r2SCAN meta-GGA run on NbAs (I41md, no. 109), freestanding 0.68-nm-thick (112)-oriented thin film, 6-atomic-layer slab with inequivalent surfaces, ordered Cl overlayer adsorbed on the Nb-terminated top at a coverage of 3.2 atoms nm⁻², current in the [1-10] direction at 300 K (remark: not checked against measurements; magnetic here, unlike the bulk, perhaps spuriously; functionals differ widely on its moments; very sensitive to the Fermi level) finished: ballistic conductance per unit width for a Fermi level shift of -0.2 eV = 0.944 G₀/nm, ballistic conductance per unit width for a Fermi level shift of -0.1 eV = 0.491 G₀/nm, ballistic conductance per unit width for a Fermi level shift of +0.1 eV = 1.84 G₀/nm, ballistic conductance per unit width for a Fermi level shift of +0.2 eV = 2.25 G₀/nm
PBEsol + non-self-consistent spin-orbit coupling on rescaled r2SCAN geometries run on Al3Hf (I4/mmm, no. 139), freestanding 1.17-nm-thick (112)-oriented thin film, D0₂₂ structure, 5 atomic layers, 300 K, current along [1-10] (remark: not checked against measurements) finished: Sharvin conductance per unit width = 5.10 G₀/nm, conductance per unit cross-section in the ballistic limit = 0.337 ×10¹⁵ S/m², area-normalized ballistic conductance relative to bulk = 0.738, σ/σ_bulk (same constant τ) = 0.429